With PBEsol, we obtain for Si substituting for Ga (site 2 of 3) in Ba2PtPd3Ga4 (space group C222) (1 in 12) a density of states within about 0.4 eV of the Fermi level of 0.529 states/eV per atom. Calculations on orthorhombic CaBa2F6 (space group Immm) with r2SCAN-L yield a mean electron effective mass of 0.54 m_e. With HISS, we obtain for Ru2CoPtAl4 (space group Cmmm) a density of states within about 0.4 eV of the Fermi level of 0.210 states/eV per atom, a spin polarisation near the Fermi level of -3.78 % and a largest spin moment on one atom of 1.495 μB. Calculations on substitutional S on the Sb site (next to 4 Ga and 2 Sb) in orthorhombic ordered In0.4Ga0.6Sb (space group F222) (1 of 15 replaced) with r2SCAN+SOC yield a density of states within about 0.4 eV of the Fermi level of 0.381 states/eV per atom. With PBEsol, we obtain for monoclinic Zr2Zn2AgCu3Se8 (space group C2) a density of 5.636 g/cm³, a mean distance to the nearest neighbour of 2.427 Å, a lattice constant a of 8.182 Å, a lattice constant b of 11.09 Å, a lattice constant c of 8.085 Å and a β of the conventional cell of 92.88 °. With HSE06, we obtain for substitutional Ag on the Zn site in orthorhombic ZnSiN2 (space group Pna2_1) (1 of 8 replaced) a calculated widest gap near the Fermi level of 2.946 eV, a net spin moment of the cell of 1 μB and a largest spin moment on one atom of 0.299 μB. Calculations on a neutral Te vacancy (next to 6 Pb) in SrPb2Te3 (space group P-3m1) (24-atom cell, from the pure elements) with PBEsol yield a formation energy of 2.35 eV. With PBEsol, we obtain for tetragonal NaRbSe (space group P4/nmm) an elastic constant C13 of 16.09 GPa, an elastic constant C33 of 33.21 GPa, an elastic constant C44 of 10.13 GPa, a Poisson's ratio (Hill average) of 0.274, a longitudinal speed of sound in a polycrystal of 3.259 km/s and a transverse speed of sound in a polycrystal of 1.819 km/s.